DFT results

| compound | space group | system | theory | remark | result |
|---|---|---|---|---|---|
| zinc metasilicate (ZnSiO₃) | R3m, rhombohedral | nitrogen substitutional on oxygen (NO) (site 1 of 3), doped with 4.76% nitrogen | DFT (PBEsol) | - | calculated highest occupied to lowest unoccupied eigenvalue gap 0.640 eV |
| U₂TlSe₆ | Immm, orthorhombic | - | DFT (LDA) | - | net magnetic moment μ 0.39 Bohr magnetons per atom |
| W₂Ga₂Al₇ | C2/m, monoclinic | (010) slab, 12.2 Å thick film | hybrid DFT (HSE06) | - | calculated VBM–CBM gap 0.00 eV |
| Al7P2AsSb4 | R3m | Sn substituting for Sb (site 1 of 4), 1 in 16 | DFT (r2SCAN) | doubtful: the moment doesn't fit the electron count, so bands are partly filled on this k-mesh | total magnetization of the cell 0.556 Bohr magnetons; highest spin moment of any atom 0.094 Bohr magnetons |
| Ba₅Mg | P4/mmm, tetragonal | (110) slab, 9.2 Å thick film | hybrid DFT (HSE06) | - | density of electronic states g(E) within roughly 0.2 eV on either side of the Fermi level 1.261 states/eV per atom |
| HfTa4C5 | I4/mmm | (110) surface, 8.9 Å film | DFT (PBEsol) | - | density of electronic states g(E) within roughly 0.2 eV on either side of the Fermi level 0.266 states/eV per atom |
| La₄Pt₄MgIn | P4/m, tetragonal | - | HSE03 | doubtful: it includes the strain energy of another functional's geometry | excess enthalpy over a mechanical mixture of P4/mbm La₂Pt₂In and P4/mbm La₂Pt₂Mg -1.386 meV/atom |
| RhCo₄ | I4/mmm, tetragonal | (101) slab, 10.1 Å thick film | DFT (r2SCAN) | - | calculated VBM–CBM gap 0.00 eV |
| ordered Sb₂S₀.₅Se₀.₅Te₂ | - | neutral tellurium vacancy (VTe) (site 1 of 4) in a sheet, supercell of 20 atoms | DFT (PBEsol) | doubtful | E_vac − E_VBM 4.47 eV |
| Cs₂PtF₄Cl₂ | I4/mmm, tetragonal | - | HSE12 | - | calculated VBM–CBM gap 4.27 eV |
| Zr₆NiCl₁₅ | Im-3m, cubic | sulfur substitutional on chlorine (SCl) (site 1 of 2), substituted fraction x = 1/30 | DFT (r2SCAN) | - | substitution energy E_sub 0.78 eV |
| BaO₃ | Aea2, orthorhombic | - | hybrid DFT (HSE06) | - | V/N 17.0 Å3/atom |